First-principles data

Task: estimate the HSE06 hybrid DFT result for the Nb₃N(001) surface (No. 62) (8.1 Å slab).
Answer: DOS near EF (about ±0.2 eV) 0.501 states/eV per atom

Task: estimate the r2SCAN+D3(BJ) result for AlGaS2I2 (Pc).
Answer: directionally averaged hole effective mass (harmonic mean) 0.791 mₑ, G_VRH 12.62 GPa, aggregate Young's modulus Y (VRH) 30.83 GPa, ΔE_mix vs. Pmn21 GaSI and Pmn21 AlSI 1.032 meV atom⁻¹ and polycrystalline Poisson's ratio ν (Hill average) 0.222

Q: What does HSE06 hybrid DFT give for a (100) thin film of CaNi₂Ga₂ (≈8 Å thick, Ca → Li substitution at the outermost Ca sites)?
A: The calculated electronic band gap is 0.0 eV.

Q: What does HSE06 hybrid DFT give for a Ti_Sc center (12-fold site) in Sc₅Pd₄Si₆ (No. 12) (sublattice concentration 1/10)?
A: The DOS near EF (about ±0.4 eV) is 0.222 states/eV per atom.

Q: What does r2SCAN meta-GGA give for a Co_Pd center (site 1 of 4) in MnPd₉Ag₂ (No. 123) (sublattice concentration 1/18)?
A: The DOS near EF (about ±0.4 eV) is 0.736 states/eV per atom, the DOS spin polarization near EF is -9.13 %, the net spin magnetic moment per cell is 13.42 μ_B and the largest single-site spin moment (m_max) is 4.170 μ_B.

Task: estimate the r2SCAN meta-GGA result for Hf₂Ti₂N₃ (No. 12).
Answer: atomic volume 12 Å3/atom

Task: estimate the optB88-vdW result for W-site vanadium in WMo₂Se₂Te₄ (No. 187) (sublattice concentration 1/4) (remark: doubtful: it includes the strain energy of another functional's geometry).
Answer: energy of substitution -0.6 eV

Q: What does HSE06 hybrid DFT give for LaPtNi₄ (No. 65)?
A: The magnetic moment is 0.4 μB/atom.

Q: What does LAK give for an In_Ge center in ordered Ge₀.₁₂₅Si₀.₈₇₅ (No. 31) (sublattice concentration 1/4) (remark: doubtful: it includes the strain energy of another functional's geometry)?
A: The energy of substitution is 1.3 eV.

Q: What does HISS give for a (100) thin film of Co₃PtPd₂ (around 11 Å in thickness, indices relative to the ordered structure's axes)?
A: The vacuum work function is 4.5 eV.

Task: estimate the r2SCAN meta-GGA result for a V_Ta⁰ center in TaMoC₂ (No. 164) (36 atoms/cell).
Answer: average outward movement of the atoms coordinating the defect site 0.124 angstrom and max. displacement of host atoms 0.136 angstrom

Task: estimate the vdW-DF2 result for a Cu_Pd center in Pd₃Se₈ (No. 148) (sublattice concentration 1/9) (remark: doubtful: it includes the strain energy of another functional's geometry).
Answer: energy of substitution 0.5 eV

Q: What does HSE06 hybrid DFT give for the ordered In₀.₈Ga₀.₂P₀.₈Sb₀.₂(100) surface (No. 44) (8.4 Å slab)?
A: The VBM depth below vacuum is 4.9 eV.

Q: What does HSE06 hybrid DFT give for SrAu₂SnS₄ (No. 23)?
A: The directionally averaged hole effective mass (harmonic mean) is 0.688 mₑ.

Q: What does r2SCAN meta-GGA give for the InAu₅Sb₂(100) surface (No. 11) (9.7 Å slab)?
A: The surface energy is 0.3 J m⁻².

Q: What does HSE06 hybrid DFT give for the (11-20) surface of CsScGeBr6 (P312) (14.0 Å film)?
A: The calculated electronic band gap is 3.9 eV.